compound	system	theory	remark	shortest O–Hf bond [Å]	largest bonded O–Hf distance [Å]	O(surface)-Ge(adsorbate) bond distance [Å]
monoclinic HfO₂(1̄11) hydroxylated to 2.3 bridged and 2.3 terminal OH groups/nm²	surface O atom (bonded to 3 Hf, and to Ge of the adsorbate; 1.0 Å below the adsorbate-free surface's top heavy atom) beside intact adsorbed GeCl4, 0.76 nm⁻² coverage	r²SCAN+rVV10	at best metastable, as a reacted form is lower	2.27	2.50	1.96